First-principles data

formula  case  theory  remark  theoretical tensile strength change compared with the solute-free boundary [%]
Si substituting for Cu at the Σ5 (210)[001] symmetric tilt grain boundary in fcc Cu  one Si atom per 0.14 nm² of boundary, pulled along its normal at 0 K with the lateral lattice held, 30-site bicrystal 3.6 Å across at its narrowest with boundaries 12 Å apart  r2SCAN  not checked against measurements; too small to tell from the scatter between runs  -9.4